Simulation summary

When MoSbI (P-6m2, #187) (fixed MoAsI cell) is calculated with DFT-LDA, the mean density of states in a window of roughly ±0.2 eV centred on EF is 0.864 states/eV per atom.
We ran r²SCAN on MnSe (manganese monoselenide) (Cmc2₁, #36) and found that its net spin moment is 0.00 μB/atom.
When Cu₆Au (R-3m, #166) is calculated with EAM (force field), the volume is 12.8 Å3/atom.
We ran HSE06@PBE on SnGeO₂ (P4/nmm, #129) (biaxially strained by +0.75% in the (001) plane) and found that its theoretical minimum direct band gap is 2.637 eV.
When GaAl3N4 (Pm) (-2% biaxial strain in the (010) plane) is calculated with MACE-MPA-0+D3(BJ) (machine-learned potential), the energy relative to the unstrained structure is 9.064 meV per atom and the average in-plane stress (tensile positive) is -6.749 GPa.
When LiICl₂ (R-3m, #166) is calculated with GGA-PBE, the hole effective mass (harmonic mean over directions) is 1.722 m₀.
When RbBr (Pm-3m) (+4.5% shear strain between [001] and [110]) is calculated with MACE-MPA-0 (machine-learned potential), the energy relative to the unstrained structure is 1.364 meV per atom and the τ_shear is 0.261 GPa.
When HgCu₂SiS₄ (I-4, #82) (fixed Cu₂HgSiSe₄ cell) is calculated with HSE (remark: doubtful: the step to a band edge, which was taken from another method's bands, may not hold here), the theoretical minimum direct band gap is 1.351 eV.
We ran GGA-PBEsol on In₂GeSiO₇ (Cm, #8) (biaxially strained by +2% in the (001) plane) and found that its longest Si–X distance (X = first-shell neighbor) is 1.653 Å and its strain perpendicular to the (001) plane is -2.066 %.
We ran MACE-MPA-0 (machine-learned potential) on CuAl₂ (copper dialuminide) (I4/mmm, #139) (biaxially strained by -1.2% in the (001) plane) and found that its energy relative to the unstrained structure is 2.060 meV per atom and its average in-plane stress (tensile positive) is -1.922 GPa.
When GeHfO₄ (Cmmm, #65) is calculated with SevenNet-0 (machine-learned potential), the Hill shear modulus is 106.2 GPa, the Young's modulus (Voigt–Reuss–Hill average) is 271.9 GPa, the νH is 0.281, the longitudinal sound velocity vl (polycrystalline) is 6.686 km s⁻¹, the aggregate shear-wave velocity VS is 3.693 km s⁻¹ and the Debye temperature from elastic constants is 547.5 K.
We ran GGA-PBEsol on WVC2 (P3m1) and found that its mean density of states in a window of roughly ±0.4 eV centred on EF is 0.544 states/eV per atom.